Simulation summary

Within r²SCAN+rVV10//rev-vdW-DF2, Ru(Me-amd)(CO)2 adsorbed on Ru/Si-terminated CsCl-type RuSi(110) (Me-amd: N,N'-dimethylacetamidinate) (remark: the same calculation in rev-vdW-DF2 missed its lab check) is found to have a formation energy (against Ru(s), CH4(g), NH3(g), H2O(g) and H2(g)) of 6.97 eV. the gas-phase reaction SeMe(OiPr) → SeMe + OiPr was studied in CCSD(T)//PBE0-D3(BJ) (remark: not checked against measurements), where its bond dissociation enthalpy at 298 K equals 232.3 kJ/mol. Within rev-vdW-DF2, Mo-site W paired with a neighbouring S vacancy in free-standing ML 2H-MoS$_2$ (remark: such values missed their lab check) is found to have a transition level above valence band (0/-1) of 1.62 eV, a transition level below conduction band (0/-1) of 0.10 eV and a transition level relative to the vacuum level (0/-1) of -4.54 eV. Within RPBE//rev-vdW-DF2, the reaction MoOCl2* → MoCl2* + O* on Mo(111) is found to have an activation barrier from the adsorbed reactant of 0.35 eV. Within r²SCAN, the bcc Mo(110) / W-terminated W5Si3-type W5Si3(110) junction (bottom-up sequence, lattice matching 18:4 (surface cells), largest strain 2.3%, in-plane rotation of close-packed rows 7° per successive crystal) (remark: this method missed its lab check; an idealized interface) is found to have a work of adhesion (between the lower Mo and the upper W5Si3) of 4.68 J/m². Within r²SCAN+rVV10, SiH3(NEt2) adsorbed on bare RuAl(110) (adsorbed without dissociation, 1.00/nm²) (remark: at best metastable, as a reacted form is lower in r2SCAN+rVV10) is found to have a shortest bond from adsorbate H to surface Ru of 1.95 Å, a largest change in C-H bond length on adsorption of 0.068 Å, a largest change in C-N bond length on adsorption of -0.032 Å and a largest change in Si-N bond length on adsorption of 0.028 Å. the reaction CpH* → (Cp)* + H* on Si-terminated TaSi2(10-12) was studied in RPBE//rev-vdW-DF2 (remark: a much lower path may exist), where its activation barrier from the adsorbed reactant equals 0.99 eV and its energy of the transition state relative to the gas-phase reactant equals 0.83 eV. Within r²SCAN, orthorhombic Pca2₁ HfO$_2$ ((011) film, +1% biaxial strain, single domain, axis 1 = long axis, axis 3 ∥ P (fluorite reference)) (remark: not checked against measurements) is found to have an elastic constant C11 of 335 GPa, an elastic constant C22 of 401 GPa, an elastic constant C33 of 398 GPa, an elastic constant C23 of 124 GPa, an elastic constant C13 of 89 GPa and an elastic constant C12 of 124 GPa.